Calculated properties

r²SCAN+rVV10 predicts that tellurantimony (Sb₂Te₃) has a pressure derivative of the highest mode frequency of 1.9 cm-1/GPa, a mode Grüneisen parameter γ(ω_max) of 0.31, a minimum phonon Gruneisen parameter with a low-frequency cutoff of 50 cm-1 of 0.1 and a bulk modulus B of 28 GPa. In experiments on Sb2Te3 (R-3m), the bulk modulus is 44.8 GPa (single crystal).

r²SCAN gives LaPdIn in P-62m a pressure derivative of the highest mode frequency of 4.2 cm-1/GPa, a mode Grüneisen parameter γ(ω_max) of 2.10, a minimum phonon Gruneisen parameter with a low-frequency cutoff of 50 cm-1 of 1.3 and a bulk modulus B of 80 GPa.

r²SCAN gives orthorhombic O₃SnSr in Pnma, no. 62 a pressure derivative of the highest mode frequency of 7.3 cm-1/GPa, a mode Grüneisen parameter γ(ω_max) of 1.59, a minimum phonon Gruneisen parameter with a low-frequency cutoff of 50 cm-1 of 0.4 and a bulk modulus B of 162 GPa.

r²SCAN gives B2 WMo in Pm-3m a pressure derivative of the highest mode frequency of 1.5 cm-1/GPa, a mode Grüneisen parameter γ(ω_max) of 2.36, a minimum phonon Gruneisen parameter with a low-frequency cutoff of 50 cm-1 of 2.36 and a bulk modulus B of 299 GPa.

r²SCAN+rVV10 gives ZnIn2SnAs4 in I-42m a pressure derivative of the highest mode frequency of 5.4 cm-1/GPa, a mode Grüneisen parameter γ(ω_max) of 1.42, a minimum phonon Gruneisen parameter with a low-frequency cutoff of 50 cm-1 of -2.0 and a bulk modulus B of 62 GPa.

r²SCAN predicts that C₂Ti₂V in C2/m, no. 12 has a pressure derivative of the highest mode frequency of 4.3 cm-1/GPa, a mode Grüneisen parameter γ(ω_max) of 1.20, a minimum phonon Gruneisen parameter with a low-frequency cutoff of 50 cm-1 of 0.43 and a bulk modulus B of 197 GPa.

r²SCAN gives Sc3GaC in Pm-3m a pressure derivative of the highest mode frequency of 6.8 cm-1/GPa, a mode Grüneisen parameter γ(ω_max) of 1.49, a minimum phonon Gruneisen parameter with a low-frequency cutoff of 50 cm-1 of 0.51 and a bulk modulus B of 107 GPa.

r²SCAN predicts that N₆ScY₅ in C2/m, no. 12 has a pressure derivative of the highest mode frequency of 3.8 cm-1/GPa, a mode Grüneisen parameter γ(ω_max) of 1.14, a minimum phonon Gruneisen parameter with a low-frequency cutoff of 50 cm-1 of 0.98 and a bulk modulus B of 174 GPa.

r²SCAN gives NiRh2S4 in Fd-3m a pressure derivative of the highest mode frequency of 10.9 cm-1/GPa, a mode Grüneisen parameter γ(ω_max) of 2.90 and a bulk modulus B of 99 GPa.

r²SCAN predicts that In₅LaRh in P4/mmm, no. 123 has a pressure derivative of the highest mode frequency of 5.4 cm-1/GPa, a mode Grüneisen parameter γ(ω_max) of 2.20, a minimum phonon Gruneisen parameter with a low-frequency cutoff of 50 cm-1 of 1.0 and a bulk modulus B of 73 GPa.

r²SCAN gives SrAu2Ga2 in P4/nmm a pressure derivative of the highest mode frequency of 6.2 cm-1/GPa, a mode Grüneisen parameter γ(ω_max) of 2.61, a minimum phonon Gruneisen parameter with a low-frequency cutoff of 50 cm-1 of 0.7 and a bulk modulus B of 77 GPa.

r²SCAN+rVV10 gives rock-salt BaSe in Fm-3m a pressure derivative of the highest mode frequency of 5.8 cm-1/GPa, a mode Grüneisen parameter γ(ω_max) of 2.10, a minimum phonon Gruneisen parameter with a low-frequency cutoff of 50 cm-1 of 2.1 and a bulk modulus B of 41 GPa. Experimentally, it has a bulk modulus of 41.5 GPa.

r²SCAN predicts that BiCuOTe in P4/nmm, no. 129 has a pressure derivative of the highest mode frequency of 6.9 cm-1/GPa, a mode Grüneisen parameter γ(ω_max) of 1.38, a minimum phonon Gruneisen parameter with a low-frequency cutoff of 50 cm-1 of 0.97 and a bulk modulus B of 75 GPa.

r²SCAN+rVV10 predicts that ordered Sb₂Se₁.₅S₁.₅ in Pmc2₁, no. 26 has a pressure derivative of the highest mode frequency of 0.6 cm-1/GPa, a mode Grüneisen parameter γ(ω_max) of 0.05, a minimum phonon Gruneisen parameter with a low-frequency cutoff of 50 cm-1 of -0.23 and a bulk modulus B of 27 GPa.

r²SCAN gives AsMgPt₅ in P4/mmm, no. 123 a pressure derivative of the highest mode frequency of 2.8 cm-1/GPa, a mode Grüneisen parameter γ(ω_max) of 2.10, a minimum phonon Gruneisen parameter with a low-frequency cutoff of 50 cm-1 of 2.09 and a bulk modulus B of 202 GPa.

r²SCAN gives B₂GdRu₂ in Fddd, no. 70 a pressure derivative of the highest mode frequency of 6.6 cm-1/GPa, a mode Grüneisen parameter γ(ω_max) of 1.58, a minimum phonon Gruneisen parameter with a low-frequency cutoff of 50 cm-1 of -2.3 and a bulk modulus B of 188 GPa.